Simulation summary

LDA (VWN) run on zinc-blende InP (space group F-43m) finished: calculated band gap = 0.36 eV; vs experimental value: band gap = 1.34 eV (zincblende, 300 K, direct)
PBEsol run on Sc2Cu2C (space group R-3m), fixed Sc2Ag2C cell finished: calculated band gap = 0.00 eV
r²SCAN+SOC run on Hf3ZrZn2N2 (space group Cm) finished: calculated band gap = 0.00 eV
B3LYP run on ordered Hf0.75Zr0.25S2 (space group P2/m) finished: calculated band gap = 1.68 eV
LDA run on CaPbCl2I2 (space group P-1) finished: calculated band gap = 2.92 eV
GFN1-xTB (tight binding) run on ordered Ge0.75Si0.25C (space group Pm) (remark: doubtful: it relaxed to a cell whose proportions differ from the given one's by over 8%) finished: calculated band gap = 0.00 eV
HSE06 run on Mg2Sn3 (space group R-3m), fixed Mg2In3 cell finished: calculated band gap = 0.00 eV
vdW-DF run on LiGaCl4 (space group I-4) (remark: doubtful: it relaxed to a cell whose proportions differ from the given one's by over 8%) finished: calculated band gap = 4.12 eV